We ran PET-OMat-S (machine-learned potential) on Hf6CrOsRu4 (space group Immm) (remark: without LO-TO splitting) and found that its highest zone-center phonon is 213 cm-1.

When Sc2GeO2 (space group #139) is calculated with MACE-MPA-0 (machine-learned potential) (remark: without LO-TO splitting), the highest zone-center phonon is 591 cm-1.

When SiZr3SnO10 (space group #160) is calculated with MACE-MPA-0 (machine-learned potential) (remark: without LO-TO splitting), the highest zone-center phonon is 813 cm-1.

We ran MACE-MPA-0 (machine-learned potential) on HfZr7C4P (space group R3m) (remark: without LO-TO splitting) and found that its highest zone-center phonon is 503 cm-1.

When YRu2Zn3 (space group P6/mmm) is calculated with PET-OMAD-S (machine-learned potential) (remark: without LO-TO splitting), the highest zone-center phonon is 286 cm-1.

When Zn2Cd3SSe4 (space group #44) is calculated with GGA-PBEsol (remark: without LO-TO splitting), the highest zone-center phonon is 286 cm-1.

We ran r²SCAN on MgNbOsAl (space group #216) (remark: without LO-TO splitting) and found that its highest zone-center phonon is 369 cm-1.

We ran CHGNet 0.3.0+D3(BJ) (machine-learned potential) on InBiNb2O8 (space group #82) (remark: without LO-TO splitting) and found that its highest zone-center phonon is 796 cm-1.

We ran MACE-MPA-0 (machine-learned potential) on Cd4Hg6TeS3Se6 (space group #6) (remark: without LO-TO splitting) and found that its highest zone-center phonon is 243 cm-1.

We ran PET-OMat-S (machine-learned potential) on Sc2TaMn (space group #44) (remark: without LO-TO splitting) and found that its highest zone-center phonon is 271 cm-1.

When Fe6NiIrAl8 (space group #139) is calculated with PET-OMat-S (machine-learned potential) (remark: without LO-TO splitting), the highest zone-center phonon is 394 cm-1.

We ran vdW-DF2 on BaSrAu2S2F2 (space group #99) (remark: without LO-TO splitting) and found that its highest zone-center phonon is 282 cm-1.

When InSeBr (space group P63mc) is calculated with DFT-LDA (remark: without LO-TO splitting), the highest zone-center phonon is 217 cm-1.

We ran GGA-PBEsol on Ti5NbRu6 (space group #71) (remark: without LO-TO splitting) and found that its highest zone-center phonon is 321 cm-1.

When CaTiN2O8 (space group #147) is calculated with GGA-PBEsol (remark: without LO-TO splitting), the highest zone-center phonon is 1124 cm-1.

When Mn2GaAl (space group P4/mmm) is calculated with GGA-PBEsol (remark: without LO-TO splitting), the highest zone-center phonon is 320 cm-1.